Computed values

When a (130)-oriented Ta3GaN surface [Cmcm, No. 63] is calculated with r²SCAN, the WF is 4.2 eV.